Calculated properties

the reaction AlHCl2* → AlCl2* + H* on Al-terminated Ni2Al3(10-11); optB88-vdW//rev-vdW-DF2 (remark: this method puts whole depositions too far uphill); reaction energy for separately adsorbed reactants and products 0.23 eV
Si(100)-(2×1), with one Br on each dimer atom, etch step (*Si)2SiBr2 + F2(g) → (*Si)SiBr2F + *SiF (F2 breaking the Si-Si back bond; once the site has reacted with 1 Br2), 1.18 nm² cell; HSE06-D3(BJ)//r²SCAN+rVV10 (remark: not checked against measurements; includes the strain of a crowded layer; one ligand starts as a bridge to another atom; other bonds change too); E(product) − E(separated reactants) -7.89 eV
(2×1) Ge(100) with H on every dimer atom, one each, etch step (*Ge)GeBr3 + Br(g) → *Ge• + GeBr4(g) (Br• breaking the last Ge-Ge back bond; once the site has reacted with 2 HBr), surface unit cell of 1.28 nm²; RPBE//r²SCAN+rVV10 (remark: not checked against measurements; its electronic state is in doubt; without the halogen atom's spin-orbit coupling); E(adsorbed products) − E(separated reactants) -1.78 eV
reaction Hf(MeCp)* + H* → Hf* + MeCpH* on Si-terminated HfSi(210) (axes b < c < a), MeCpH: 1-methylcyclopentadiene; r²SCAN+rVV10//rev-vdW-DF2 (remark: this method puts whole depositions too far uphill); reaction energy for separately adsorbed reactants and products 2.41 eV
reaction Ru(CH2CHCHCH2)(PhEt)* + O* → Ru(CH2CHCHCH)(PhEt)* + OH* on Ru(0001), PhEt: ethylbenzene; RPBE//rev-vdW-DF2 (remark: this method puts whole depositions too far uphill; a bond is so stretched that an adsorbate may be little more than its pieces); reaction energy for separately adsorbed reactants and products -0.14 eV
CH2CHC* → CHCHC* + H* on Al/Cu-terminated θ-CuAl2(101); optB88-vdW//rev-vdW-DF2 (remark: not checked against measurements); reaction energy for separately adsorbed reactants and products 0.11 eV
the reaction TiCpCl3* + H* → TiCpCl2* + HCl* on Si/Ti-terminated Ti5Si3(0001); r²SCAN+rVV10//rev-vdW-DF2 (remark: this method puts whole depositions too far uphill; run without spin, with rev-vdW-DF2's change with spin added; the program warned about an electronic state; an adsorbate's ring lies on the surface, and has nearly left its metal); reaction energy for separately adsorbed reactants and products 1.28 eV
CH2CCHCHCHCCH* → CHCCHCHCHCCH* + H* on Rh(100); rev-vdW-DF2 (remark: not checked against measurements); reaction energy for separately adsorbed reactants and products -0.42 eV
reaction Ir(acac)(CO)2* + H* → Ir(CO)2* + Hacac* on Ir(100), Hacac: acetylacetone (enol), acac: acetylacetonate; optB88-vdW//rev-vdW-DF2 (remark: this method puts whole depositions too far uphill); reaction energy for separately adsorbed reactants and products -0.42 eV
the reaction Si3H8* → SiH3SiHSiH3* + H* on Ni/Si-terminated NiSi(111) precovered with 1.9 dmap per nm², 1.54 nm² cell, dmap: 1-dimethylamino-2-propoxide; optB88-vdW//rev-vdW-DF2 (remark: not checked against measurements; an adsorbed state may be short-lived; it may split as it lands; the layer rearranges into a lower form than its reference; the layer has a lower arrangement that the search missed); reaction energy for separately adsorbed reactants and products -0.75 eV
clean Ge(001)-(2×1) surface, reaction In (adatom) + Ge (top layer) → In (top layer) + Ge (adatom) (an adatom's exchange into the top layer), surface cell area 2.56 nm²; r²SCAN+rVV10 (remark: not checked against measurements); reaction energy 0.35 eV
elementary step CHCO* → CH* + CO* on RuAl(110) with mixed Al/Ru termination; rev-vdW-DF2 (remark: not checked against measurements); reaction energy for separately adsorbed reactants and products -1.23 eV